Relaxed structures from a DFT study of an O vacancy near the interface of amorphous La2O3 on amorphous SiO2

They can include metastable forms and reference structures, such as a clean host or a free molecule. Learned potentials proposed many of the starting structures, and made any amorphous part.

A periodic cell (La72O247Si70, charge +1, net moment 1 μB), relaxed in HSE06:
389
Lattice="11 11 0 -11 11 0 0 0 26.0342" pbc="T T T"
Si 1.263 3.819 0.002
O 1.06 7.963 0.088
La 4.847 10.517 0.061
Si 1.402 14.805 0.088
O 4.65 16.778 0.079
O 5.543 8.158 0.192
O -5.309 8.159 0.259
O 0.926 19.121 0.338
La -9.699 11.737 0.445
O -3.59 10.721 0.532
La 1.308 11.772 0.502
O 7.338 10.888 0.551
O 2.711 3.572 0.722
La -2.306 3.095 0.834
La -2.257 13.933 0.802
O 0.11 14.184 0.836
O 0.121 3.193 0.939
O -1.048 11.365 0.859
O 9.915 11.394 0.872
O 2.738 14.261 0.901
La -0.676 17.358 0.914
La -0.745 6.664 0.994
O -7.917 10.467 1.027
O 2.942 10.188 1.135
La 2.802 17.991 1.414
La 2.956 7.543 1.462
O -5.041 14.564 1.548
O 6.197 14.343 1.559
O -2.146 5.058 2.253
O -2.107 15.811 2.26
O 1.069 6.316 2.379
La 7.219 9.095 2.42
O -5.55 10.742 2.406
O 5.303 10.708 2.383
O -1.457 8.336 2.52
O -1.763 18.904 2.452
La -3.809 9.112 2.591
O 0.932 17.129 2.619
La -4.545 5.41 2.821
La -4.359 16.554 2.774
O 4.256 6.05 2.862
O -9.73 11.648 2.906
O 1.243 11.857 2.919
O -2.551 12.977 2.858
O 8.65 13.144 2.934
O 4.085 16.679 2.975
La 2.809 4.269 3.17
O -8.075 8.329 3.321
La -0.963 10.981 3.342
La -4.839 12.843 3.316
La -7.74 10.56 3.364
La 10.055 11.159 3.355
La 6.38 12.597 3.439
La 2.679 14.838 3.422
O 2.776 8.459 3.554
La 3.158 10.773 3.562
O -4.668 7.553 4.035
O 6.439 7.639 4.055
O 4.057 13.18 4.07
O -7.265 13.342 4.051
O 7.821 10.419 4.18
La -1.377 3.992 4.289
La 0.277 7.576 4.271
La -1.494 14.808 4.317
La -0.109 18.397 4.27
O -3.032 10.115 4.544
O -4.116 15.216 4.494
O -4.051 4.217 4.58
O 1.062 4.003 4.662
O 0.279 9.752 4.949
O 0.899 14.651 4.94
O -0.603 1.746 5.045
La -7.061 7.136 4.984
La 4.137 7.28 5.011
O -0.977 12.576 5.05
O -0.41 20.539 5.074
La 1.683 1.815 5.394
O 3.667 5.057 5.556
O -4.687 12.633 5.563
O 3.521 15.898 5.629
O -1.214 16.781 5.634
O -1.002 5.905 5.663
O 6.517 12.613 5.734
O -8.175 10.701 5.838
La 1.109 12.492 5.914
La 7.554 8.638 6.013
O 1.66 18.373 6
O 1.84 7.383 6.105
O 2.941 10.791 6.102
La -3.602 8.441 6.171
La 5.377 14.54 6.226
La -5.612 14.658 6.243
La -2.714 11.954 6.413
La 8.623 12.036 6.406
La 1.516 5.176 6.778
O 5.391 8.292 6.809
La 1.423 16.139 6.803
O -5.812 8.153 6.891
La 1.146 20.549 6.926
La 1.386 9.422 7.122
O 1.681 2.778 7.537
O -2.148 3.073 7.597
O -3.725 10.276 7.62
O 7.457 10.397 7.552
O -2.337 14.068 7.557
O -0.327 11.205 7.738
La -6.236 10.403 7.777
La 4.967 10.491 7.811
O 1.467 13.811 7.755
La -2.26 16.626 7.837
La -2.122 5.612 7.885
O 10.516 11.195 7.93
O -2.215 18.917 7.858
O -4.722 4.939 8.034
O -2.167 7.925 7.961
O -4.732 15.968 8.076
O -5.914 12.997 8.236
O 5.047 13.03 8.318
O -0.004 5.19 8.605
O -8.313 9.789 8.598
O -0.12 16.238 8.61
O 3.008 9.479 8.702
O 2.959 5.351 8.843
O 2.89 16.384 8.83
La -0.294 2.534 8.996
La -6.193 6.744 9.069
La 4.851 6.907 9.102
La 9.182 9.792 9.221
La -1.674 9.896 9.191
La -0.459 13.815 9.173
La -7.762 13.887 9.312
La -3.976 13.928 9.287
La 7.083 13.942 9.261
La 3.17 13.931 9.359
O 5.576 9.109 9.714
O -5.916 9.125 9.794
O -2.552 4.651 10.133
O -2.123 12.354 10.054
O 8.911 12.409 10.075
O -2.459 15.517 10.158
La 1.269 5.867 10.45
O 0.201 8.948 10.538
La 1.138 17.062 10.462
O 1.194 3.552 10.622
O 0.119 19.558 10.595
O 1.112 14.67 10.724
La -8.278 9.729 10.841
O -8.379 12.146 10.798
O 2.518 12.174 10.81
La 2.561 9.781 10.907
O -4.943 6.591 11.137
O 3.23 7.27 11.104
O 3.147 18.227 11.122
O 6.108 6.583 11.168
O -2.555 9.829 11.416
O 8.472 9.848 11.485
O -6.83 14.752 11.485
O 4.137 14.766 11.493
O -4.487 13.34 11.583
O 6.512 13.382 11.552
La -4.679 8.863 11.683
La 6.355 8.882 11.768
La -3.023 5.365 12.142
La 8.556 12.182 12.248
La -2.98 16.342 12.153
La -2.472 12.151 12.255
O -6.217 10.492 12.445
O 4.672 10.457 12.42
Si -5.63 14.129 12.399
Si 5.354 14.136 12.381
La 2.025 2.513 12.487
La 1.971 13.577 12.526
O -0.34 6.293 12.581
La -0.765 8.779 12.654
O -0.344 17.231 12.66
La -0.73 19.749 12.695
La 4.283 6.086 12.769
La 4.231 17.082 12.789
O 0.049 1.474 13.021
O 1.906 5.031 13.071
O -9.454 9.704 13.095
O 1.478 9.667 13.142
O 0.037 12.445 13.073
O -2.167 3.394 13.237
O -5.014 15.402 13.166
O 5.95 15.408 13.171
O 1.943 16.03 13.195
O 4.568 13.03 13.333
O -2.172 14.358 13.278
O -2.842 7.61 13.358
O -6.425 13.047 13.369
O -2.818 18.568 13.379
Si -6.281 11.444 13.717
Si 4.652 11.427 13.682
Si 0.567 5.634 13.755
Si 0.574 16.596 13.838
O -5.337 7.697 13.882
O 5.692 7.642 13.95
O -1.509 10.689 14.019
O 9.528 10.723 14.018
Si -0.373 0.808 14.45
Si -8.954 10.189 14.536
O -7.661 11.182 14.525
O 3.261 11.222 14.498
Si -0.409 11.766 14.485
O -0.257 4.54 14.636
Si -3.893 7.745 14.596
Si 7.149 7.718 14.63
Si 2.011 10.177 14.561
O 6.022 11.241 14.566
O -4.905 11.321 14.607
Si -1.534 3.522 14.704
Si -1.534 14.477 14.746
O -0.224 15.453 14.682
O 0.991 6.828 14.831
O 0.953 17.803 14.917
O -10.119 11.106 15.236
O -1.021 2.084 15.276
O 0.826 11.044 15.288
O -1.071 13.023 15.325
O 3.528 6.298 15.373
O -8.517 8.875 15.396
O 2.545 8.872 15.378
O -3.669 9.139 15.409
O 7.383 9.146 15.382
O 3.523 17.337 15.429
O -2.703 4.11 15.684
O -3.597 6.58 15.692
Si 2.249 7.327 15.706
O -2.673 15.107 15.732
O -3.524 17.594 15.758
Si 2.22 18.335 15.763
Si -4.311 10.522 15.902
Si 6.709 10.519 15.858
O 5.655 15.743 16.19
O -5.301 15.755 16.169
Si -3.75 5.134 16.369
Si -3.715 16.139 16.409
O 7.799 11.507 16.537
Si 4.277 5.396 16.561
Si 4.234 16.382 16.598
O -3.214 11.407 16.705
O 3.185 4.266 16.949
O -5.565 10.248 16.887
O 5.549 10.217 16.939
O 3.112 15.263 16.939
O 2.101 7.271 17.319
O 2.08 18.279 17.377
O 1.015 2.857 17.692
O 4.526 6.429 17.778
O 0.955 13.868 17.761
Si 8.307 12.16 17.922
O 4.472 17.357 17.865
O -1.087 1.339 18.029
O -3.376 5.155 17.96
O -3.386 16.157 18.01
Si 2.424 3.491 18.146
Si -2.736 12.153 18.054
O -1.127 12.326 18.174
O -3.439 13.6 18.212
O 7.596 13.587 18.206
Si 2.379 14.508 18.17
Si 3.362 7.413 18.344
Si -5.825 9.848 18.422
Si 3.333 18.381 18.416
O -7.085 8.863 18.503
O 3.904 8.907 18.468
Si 5.201 9.854 18.463
O -7.573 13.322 18.616
O 3.409 13.355 18.622
Si -0.218 2.53 18.697
Si -0.25 13.537 18.8
O -1.188 3.824 18.852
Si -2.808 3.943 18.875
Si -2.862 14.934 18.936
O -4.476 9.137 19.013
O -1.243 14.813 18.98
O 6.465 9.105 19.186
O 7.895 11.232 19.153
O -6.183 11.173 19.278
O 4.839 11.212 19.258
O 2.002 4.491 19.356
O -3.197 11.354 19.369
O 1.986 15.523 19.376
O 2.934 6.889 19.779
Si -7.255 12.254 19.78
Si 3.78 12.295 19.777
O 2.891 17.903 19.868
Si -3.421 9.899 19.983
Si 7.629 9.911 19.988
O 0.361 2.128 20.166
O -1.96 9.227 20.184
O 9.043 9.16 20.247
O -8.6 11.487 20.242
O 2.447 11.528 20.268
O 0.392 13.171 20.253
O -3.267 4.093 20.416
Si 2.556 5.498 20.481
O -3.397 15.044 20.462
Si 2.503 16.497 20.55
O -6.645 13.112 21.017
O 4.434 13.15 20.989
O 3.871 4.78 21.072
O 0.327 8.207 21.055
Si -9.925 11.968 21.052
Si 1.132 11.994 21.096
Si -0.737 9.408 21.249
O 0.068 10.795 21.159
O 3.794 15.767 21.168
O 0.351 19.198 21.211
O 0.004 21.779 21.175
Si -0.752 20.37 21.332
O -4.206 10.055 21.379
O 6.985 10.368 21.391
O 1.532 5.951 21.657
O 1.457 16.901 21.726
Si -6.642 14.478 21.869
Si 4.436 14.489 21.885
Si -3.495 3.847 21.988
O 2.877 8.187 22.048
Si -3.59 14.806 22.041
Si 1.379 7.524 22.078
O 5.92 14.889 22.311
Si 1.335 18.446 22.254
O 2.867 19.036 22.269
O -5.17 14.779 22.423
O -9.383 12.497 22.486
O 1.693 12.488 22.54
O 8.046 13.398 22.5
O -2.992 13.386 22.568
O -1.428 9.39 22.698
O 4.768 9.814 22.829
Si 6.325 10.23 22.822
O -1.451 20.321 22.776
O -2.817 5.003 22.867
Si -4.678 10.021 22.885
O -2.969 16.029 22.876
O -6.227 9.626 23.148
Si 3.89 8.515 23.243
O -7.577 14.316 23.186
O 3.63 14.194 23.264
Si -7.13 8.308 23.485
O 0.876 7.81 23.576
O -4.585 11.482 23.573
O 6.365 11.645 23.608
O 4.919 7.345 23.657
O -3.785 8.969 23.715
O 7.12 9.134 23.7
Si -8.576 13.126 23.748
Si 2.519 13.096 23.802
O 0.807 18.695 23.758
O -6.098 7.133 23.862
Si -2.195 8.684 23.902
Si -3.456 12.616 23.93
Si 7.564 12.727 23.905
O -1.908 7.121 23.978
Si 8.671 8.734 23.966
O -2.204 18.152 24.139
Si -2.625 5.702 24.309
Si -2.877 16.692 24.347
O 3.061 8.848 24.605
O -2.186 11.85 24.606
O 8.799 11.928 24.604
O 1.275 2.86 24.665
O 1.44 13.92 24.696
O -7.982 8.612 24.838
Si 1.373 8.811 24.795
O -10.067 10.255 24.759
O 0.878 10.302 24.79
O -7.663 12.29 24.771
O 3.364 12.199 24.853
O 7.003 13.8 24.939
O -4.044 6.05 25.044
O -4.086 13.6 25.015
O -4.378 16.912 25.006
Si 1.32 19.741 24.951
Si 5.327 6.923 25.191
Si -5.428 6.857 25.343
O -1.764 9.282 25.337
O -1.718 4.967 25.382
O 9.108 9.368 25.378
O -2.004 15.91 25.405
La -6.133 14.715 25.643
O 4.203 5.956 25.803
La 4.889 14.52 25.803
Si -2.147 10.781 25.879
Si 8.787 10.886 25.89
La -6.045 10.488 26.011
O 1.412 16.379 25.963

A periodic cell (La72O247Si70), relaxed in HSE06:
389
Lattice="11 11 0 -11 11 0 0 0 26.0342" pbc="T T T"
La -6.15 10.465 0.058
La 4.923 10.467 0.118
Si 1.356 14.794 0.081
O 1.015 8.037 0.19
O 5.61 8.14 0.24
O -5.376 8.112 0.268
O 0.966 19.11 0.333
La -9.666 11.993 0.438
La 1.324 11.769 0.507
O -3.615 10.753 0.576
O 7.417 10.842 0.605
La -2.228 3.046 0.818
O 2.679 3.425 0.767
La -2.321 13.948 0.799
O 0.101 3.273 0.861
La -0.656 6.475 0.943
O -1.052 11.37 0.858
O 9.967 11.452 0.865
O 0.081 14.183 0.863
O 2.712 14.28 0.884
La -0.687 17.367 0.877
O 3.004 10.26 1.139
O -8.024 10.497 1.07
La 2.805 17.901 1.343
La 2.927 7.416 1.464
O 6.154 14.313 1.565
O -5.064 14.41 1.606
O -2.202 15.875 2.199
O -2.13 4.992 2.276
O 5.399 10.66 2.448
O 1.059 6.264 2.471
O -1.509 8.265 2.527
La -3.803 9.055 2.528
La 7.352 9.055 2.519
O -5.67 10.635 2.46
O -1.564 19.007 2.483
O 0.924 17.016 2.573
La -4.494 5.378 2.779
La -4.492 16.43 2.813
O 4.152 5.919 2.926
O 1.272 11.863 2.934
O -9.656 12.007 2.912
O -2.564 12.997 2.864
O 8.663 13.113 2.942
O 4.129 16.651 2.919
La 2.687 4.121 3.148
La -0.985 11.028 3.315
La 10.175 11.194 3.331
O 2.779 19.18 3.311
La -7.986 10.454 3.404
La 6.402 12.613 3.42
La -4.838 12.67 3.384
La 2.721 14.814 3.381
O 2.77 8.446 3.494
La 3.194 10.737 3.536
O -4.649 7.514 4.027
O 6.401 7.6 4.045
O 4.099 13.187 4.098
La 0.188 18.506 4.139
La 0.137 7.565 4.227
La -1.417 14.898 4.23
La -1.433 3.921 4.349
O -7.171 13.476 4.272
O -3.087 10.186 4.438
O 8.074 10.248 4.37
O -4.067 4.164 4.55
O -4.064 15.202 4.585
O 0.547 20.76 4.616
O 1.005 3.936 4.751
La -6.989 7.081 4.943
O 0.175 9.759 4.937
O 0.964 14.644 4.897
La 4.021 7.24 5.008
O -0.939 12.653 5.008
O -0.648 1.685 5.116
La 1.63 1.796 5.511
O 3.55 15.884 5.599
O -1.018 16.78 5.624
O 3.601 5.095 5.705
O -1.095 5.908 5.658
O -4.709 12.531 5.656
O 6.517 12.548 5.707
O -7.937 10.78 5.913
La 1.145 12.521 5.855
O 2.924 10.765 6.018
O 1.781 18.347 6.034
O 1.749 7.4 6.075
La -3.628 8.513 6.113
La 7.364 8.57 6.105
La 5.358 14.482 6.179
La -5.704 14.577 6.187
La -2.632 11.987 6.399
La 8.608 11.959 6.497
La 1.459 5.212 6.784
La 1.402 16.139 6.767
O -5.792 8.159 6.861
O 5.216 8.238 6.886
La 1.332 20.518 6.891
La 1.286 9.449 7.058
O -2.21 3.132 7.519
O -3.686 10.33 7.622
O 7.316 10.338 7.616
O 10.413 10.683 7.618
O -2.32 14.038 7.578
O 1.517 2.813 7.653
La -6.193 10.554 7.673
O -0.423 11.176 7.71
O 1.453 13.796 7.746
La -2.217 5.651 7.809
La 4.834 10.531 7.788
La -2.253 16.525 7.753
O -2.241 7.94 7.906
O -2.466 18.775 7.909
O -4.721 4.934 8.052
O -4.765 15.913 8.105
O -6.018 13.013 8.259
O 4.997 13.033 8.268
O -0.078 5.298 8.621
O -8.252 9.946 8.627
O -0.124 16.228 8.597
O 2.794 9.814 8.685
O 2.886 16.414 8.826
O 2.914 5.444 8.867
La -6.199 6.795 9.035
La 4.864 6.812 9.065
La -0.426 2.932 9.172
La 9.19 9.618 9.179
La -1.719 9.861 9.168
La -0.469 13.813 9.197
La 7.037 13.928 9.195
La -4.013 13.903 9.26
La -7.838 13.97 9.348
La 3.147 13.97 9.359
O -5.878 9.155 9.81
O 5.209 9.157 9.819
O 8.93 12.394 9.961
O -2.417 4.499 10.11
O -2.125 12.335 10.061
O -2.452 15.464 10.13
La 1.124 17.091 10.434
La 1.211 6.117 10.455
O 0.141 8.625 10.52
O -0.067 19.387 10.528
O 1.171 3.709 10.708
O 1.125 14.68 10.725
La -8.086 9.849 10.844
La 2.795 9.813 10.902
O -8.348 12.244 10.878
O 2.609 12.223 10.87
O -4.878 6.579 11.079
O 6.13 6.591 11.132
O 3.178 18.268 11.103
O 3.213 7.293 11.151
O -2.525 9.82 11.413
O 8.439 9.851 11.455
O 6.522 13.409 11.512
O -6.827 14.803 11.51
O 4.154 14.803 11.494
O -4.489 13.377 11.571
La -4.628 8.843 11.667
La 6.34 8.87 11.734
La -2.99 5.341 12.091
La 8.571 12.171 12.148
La -2.967 16.338 12.101
La -2.483 12.153 12.244
O -6.124 10.548 12.42
Si -5.619 14.166 12.403
Si 5.381 14.166 12.364
La 2.015 2.606 12.54
O 4.768 10.508 12.458
La 1.988 13.591 12.543
O -0.313 6.281 12.617
La -0.729 8.76 12.635
La 4.237 17.092 12.749
O -0.332 17.23 12.664
La -0.75 19.728 12.661
La 4.273 6.093 12.782
O 0.035 1.497 12.974
O -9.442 9.688 13.021
O 0.023 12.473 13.041
O 1.521 9.72 13.082
O 5.996 15.439 13.139
O -2.163 3.388 13.222
O 1.957 5.066 13.185
O -4.991 15.434 13.169
O 1.963 16.045 13.21
O -2.817 7.576 13.343
O 4.613 13.078 13.347
O -2.169 14.374 13.255
O -6.401 13.086 13.387
O -2.811 18.568 13.371
Si -6.252 11.479 13.704
Si 4.699 11.482 13.713
Si 0.583 5.642 13.809
Si 0.585 16.601 13.842
O -5.315 7.686 13.854
O 5.694 7.675 13.917
O -1.501 10.698 13.997
O 9.516 10.731 13.955
Si -0.386 0.812 14.393
Si -8.952 10.185 14.462
Si 2.028 10.215 14.516
O -7.658 11.178 14.454
O 3.283 11.259 14.484
Si -0.41 11.785 14.452
O -0.25 4.521 14.649
Si -3.873 7.732 14.574
Si 7.147 7.732 14.61
O -4.9 11.346 14.626
O 6.042 11.316 14.631
Si -1.537 3.511 14.693
Si -1.539 14.491 14.725
O -0.221 15.457 14.68
O 0.966 6.848 14.889
O 0.954 17.804 14.93
O -10.12 11.102 15.158
O 0.841 11.078 15.243
O -1.025 2.068 15.256
O -8.513 8.884 15.343
O 2.535 8.906 15.347
O -1.081 13.034 15.303
O 3.533 6.354 15.4
O -3.657 9.142 15.366
O 7.376 9.16 15.363
O 3.535 17.355 15.419
O -2.704 4.106 15.674
O -3.585 6.586 15.694
Si 2.243 7.372 15.722
O -2.689 15.123 15.701
O -3.548 17.611 15.747
Si 2.231 18.353 15.747
Si -4.291 10.516 15.892
Si 6.713 10.523 15.883
O -5.32 15.78 16.182
O 5.66 15.756 16.185
Si -3.742 5.136 16.364
Si -3.724 16.152 16.392
Si 4.262 5.428 16.579
O 7.82 11.449 16.616
Si 4.247 16.411 16.594
O -3.186 11.389 16.697
O 3.157 4.302 16.945
O -5.535 10.225 16.884
O 5.527 10.205 16.933
O 3.123 15.301 16.959
O 2.1 7.339 17.335
O 2.103 18.325 17.363
O 1 2.88 17.701
O 4.503 6.438 17.818
O 0.987 13.877 17.76
O 4.493 17.398 17.851
O -3.372 5.157 17.956
Si -2.702 12.15 18.035
Si 8.31 12.159 17.977
O -3.374 16.157 17.989
O -1.084 1.341 18.068
Si 2.411 3.518 18.148
O -1.094 12.329 18.145
O -3.409 13.597 18.187
O 7.595 13.595 18.189
Si 2.396 14.536 18.186
Si 3.349 7.439 18.378
Si -5.802 9.867 18.428
Si 3.35 18.412 18.412
O -7.069 8.892 18.523
O 3.915 8.923 18.519
Si 5.207 9.87 18.469
O -7.573 13.352 18.595
O 3.433 13.388 18.634
Si -0.218 2.544 18.721
Si -0.227 13.54 18.785
O -1.2 3.828 18.883
Si -2.821 3.944 18.881
O -1.217 14.819 18.944
Si -2.837 14.936 18.908
O -4.461 9.155 19.036
O 6.498 9.136 19.154
O -6.157 11.214 19.247
O 4.855 11.237 19.256
O 7.886 11.302 19.259
O 1.992 4.514 19.362
O -3.146 11.356 19.358
O 1.983 15.54 19.397
O 2.888 6.919 19.804
Si -7.237 12.286 19.759
Si 3.789 12.312 19.782
O 2.9 17.919 19.855
Si -3.394 9.915 19.997
Si 7.626 9.928 20.016
O 0.382 2.149 20.181
O -1.945 9.218 20.209
O 9.053 9.194 20.248
O -8.576 11.508 20.218
O 0.395 13.17 20.245
O 2.453 11.538 20.253
O -3.308 4.071 20.416
O -3.353 15.046 20.437
Si 2.539 5.514 20.5
Si 2.511 16.526 20.561
O -6.622 13.149 20.986
O 4.424 13.159 21.008
O 3.872 4.808 21.062
O 0.338 8.204 21.127
Si -9.889 11.984 21.054
Si 1.138 11.993 21.091
O 0.078 10.792 21.156
O 3.808 15.79 21.163
O 0.337 19.206 21.208
O 0.039 21.794 21.17
Si -0.728 9.408 21.284
Si -0.741 20.398 21.333
O -4.175 10.114 21.386
O 6.935 10.278 21.423
O 1.516 5.936 21.689
O 1.483 16.946 21.748
Si -6.617 14.509 21.853
Si 4.418 14.504 21.898
Si -3.515 3.831 21.995
Si -3.557 14.833 22.019
O 2.884 8.132 22.143
Si 1.372 7.497 22.157
O 2.858 19.112 22.244
O 5.904 14.879 22.344
Si 1.339 18.497 22.265
O -5.138 14.822 22.371
O -9.33 12.503 22.477
O 1.698 12.482 22.533
O 8.027 13.381 22.506
O -2.969 13.417 22.57
O -1.43 9.414 22.726
O -2.83 5.005 22.844
O -2.932 16.067 22.835
O -1.445 20.367 22.774
Si -4.68 10.078 22.884
Si 6.333 10.16 22.881
O 4.778 9.743 22.954
O -6.233 9.689 23.098
O -7.531 14.331 23.174
Si 3.894 8.438 23.348
O 3.581 14.229 23.26
Si -7.138 8.387 23.458
O -4.59 11.536 23.566
O 6.386 11.591 23.633
O 4.921 7.266 23.747
O 0.86 7.779 23.654
O -3.808 9.008 23.716
O 7.164 9.079 23.744
Si -8.558 13.167 23.75
O -6.125 7.193 23.82
Si 2.506 13.096 23.807
O 0.828 18.789 23.765
Si -2.222 8.706 23.915
Si -3.464 12.662 23.931
Si 7.57 12.694 23.915
O -1.952 7.137 23.973
Si -2.266 19.726 23.98
O -2.082 18.145 24.13
Si -2.67 5.713 24.288
Si -2.789 16.69 24.321
O -2.214 11.885 24.634
O 8.812 11.905 24.609
O 1.312 2.902 24.65
O 3.058 8.759 24.707
O 1.399 13.881 24.704
O -7.965 8.708 24.825
O -10.069 10.34 24.826
O 0.918 10.304 24.782
O 3.387 12.228 24.849
O -7.621 12.329 24.769
Si 1.364 8.8 24.859
O -4.1 6.057 24.993
O -4.093 13.662 24.998
O 7.002 13.759 24.951
O -4.245 16.953 25.032
Si 1.332 19.831 24.983
Si -5.483 6.85 25.296
Si 5.424 6.879 25.266
O -1.802 9.311 25.346
O -1.904 15.87 25.338
O -1.801 4.957 25.37
O 9.178 9.358 25.391
La -6.215 14.602 25.71
La 4.881 14.473 25.779
O 4.364 5.883 25.943
Si -2.178 10.805 25.898
Si 8.85 10.875 25.908
O 1.364 16.365 25.916
Si 1.275 4.057 25.995
O 4.581 16.738 26
